[r²SCAN+rVV10] hcp technetium [P6_3/mmc]: crystallographic density D_x = 11.51 g cm⁻³, crystal binding energy relative to isolated atoms = 6.62 eV atom⁻¹, density of states at the Fermi energy = 0.892 per eV per atom [measured: density 11.48 g/cm³ (hcp), cohesive energy 677 kJ/mol (enthalpy of atomization at 298 K)]
[r²SCAN+rVV10] Nb3Ba4NaS12 [P1]: crystallographic density D_x = 3.42 g cm⁻³, crystal binding energy relative to isolated atoms = 5.05 eV atom⁻¹
[r²SCAN+rVV10] PtRb2 [P6_3/mmc]: crystallographic density D_x = 6.28 g cm⁻³, E_hull (compound itself excluded from the hull) = 148 meV per atom, crystal binding energy relative to isolated atoms = 2.56 eV atom⁻¹
[GGA-PBE] Be12Ru [I4/mmm]: crystallographic density D_x = 3.25 g cm⁻³, E_hull (compound itself excluded from the hull) = -1 meV per atom, crystal binding energy relative to isolated atoms = 4.10 eV atom⁻¹, density of states at the Fermi energy = 0.21 per eV per atom
[r²SCAN] RhNaCsH5 [Pmm2]: crystallographic density D_x = 3.63 g cm⁻³, E_hull (compound itself excluded from the hull) = 73 meV per atom, crystal binding energy relative to isolated atoms = 2.66 eV atom⁻¹
[GGA-PBEsol] LiBeP [P63mc]: crystallographic density D_x = 2.21 g cm⁻³ [measured: LiBeP (anti-PbFCl type, P4/nmm): density 1.98 g/cm³]
[r²SCAN] B20 rhenium monosilicide: crystallographic density D_x = 13.13 g cm⁻³, crystal binding energy relative to isolated atoms = 6.40 eV atom⁻¹, density of states at the Fermi energy = 0.62 per eV per atom [measured: density 13.1 g/cm³ (FeSi type (B20), X-ray)]
[r²SCAN] AuAgS [C2/m]: crystallographic density D_x = 9.02 g cm⁻³, E_hull (compound itself excluded from the hull) = -2 meV per atom, crystal binding energy relative to isolated atoms = 3.22 eV atom⁻¹ [measured: AuAgS (petrovskaite): density 9.44 g/cm³ (X-ray density)]